Task: estimate the HSE06 on r²SCAN geometries result for cubic AlAs (No. 216) (sheared along [11-2] on the (111) plane with hydrostatic pressure held at 8 GPa, remaining stresses relaxed, stress and strain referenced to the hydrostatically compressed crystal) (remark: on a coarse k-mesh that may miss the band edges).
Answer: bandgap at the r2SCAN peak stress 0.00 eV

Task: estimate the r²SCAN+rVV10 result for the band of the skeletal bend at N bonded to Al and two C (mixed with the motion of the slab's own bonds; Al-N stretch of N bonded to Al and two C; one mode per cell) at the reacting site after the step Hf(NMe2)4 → Hf(NMe2)3* + NMe2* on bare Al(111) (1.1 nm² cell) (remark: such values missed their lab check in r2SCAN+rVV10; the product may have lower forms).
Answer: vibrational frequency in the harmonic approximation 374 cm^-1 and harmonic vibrational frequency upon H-to-D isotopic substitution 324 cm^-1

Task: estimate the r²SCAN with half a core hole result for an O atom (neighbours In at 2.14 Å (which has 6 O), In at 2.14 Å (6 O), In at 2.16 Å (6 O), In at 2.26 Å (6 O)) in amorphous InZnO_x (In/Zn = 2/1) (defect-free quenched configuration #8, spectral broadening 1 eV, measured ZnO peak used as the energy calibration standard) (remark: such values missed their lab check; a learned potential made the glass).
Answer: E_onset (O K-edge, σ = 0.25 Mb) 531.44 eV, intensity-weighted mean energy of the O K-edge absorption (528–548 eV) 538.43 eV, X-ray absorption peak energy Ep (O K edge, 1st of 2 peaks) 533.5 eV and energy position of oxygen K-edge XANES peak 2 of 2 539.6 eV

Task: estimate the harmonic transition-state theory on r²SCAN+rVV10//rev-vdW-DF2 result for the bond-breaking step SiH4* → SiH3* + H* on fluorine-precovered molybdenum (321), 10.8 F nm⁻² (surface cell area 1.11 nm²) (remark: the same calculation in rev-vdW-DF2 missed its lab check on clean surfaces' barriers; the layer rearranges into a higher form than its reference, and a lower one may exist; the saddle has no imaginary mode on a rigid slab).
Answer: log10 of the reverse rate constant in s⁻¹ at 300 °C, per site at unit coverages 7.9